First-principles data

At the r2SCAN level, Ni3SrB in P6/mmm, No. 191 shows a G-modulus of 27 GPa and a modulus of elasticity of 69 GPa. At the r²SCAN+U (on a learned potential's structures, which DFT didn't relax again where its forces were small, with any size correction from that potential's own relaxations) level, GaFeLa2O6 in P21/c, No. 14 (ion: H, by: interstitial, directions: 3) (remark: here with no correction for the supercell's size) shows a 3D migration barrier of interstitial H of 0.465 eV. According to r2SCAN, the GaBiTeO6(0001) surface in P312, No. 149 has a r2SCAN energy change on adsorption of H2 without dissociation of -0.08 eV. According to RPBE, Pd3Te4 in R-3m, No. 166 (remark: on (0001)) has a potential of zero charge (RPBE) of -0.13 V and an EDL capacitance calculated with the RPBE functional of 15.1 μF/cm². At the r²SCAN+U level, Cu2SrO2 in I41/amd, No. 141 shows an incompressibility of 84 GPa. According to r²SCAN+U, Nb18Ti5CrO36 in P3, No. 143 has a maximum on-site magnetic moment of 2.39 μ_B. At the r²SCAN with spin-orbit coupling level, HgGa4Sb4Te in R3m shows an Eg (r2SCAN+SOC) of 0.00 eV. According to r²SCAN+rVV10, Bi2Zr3Te in P63/mmc, No. 194 has a formation energy of -0.57 eV per atom.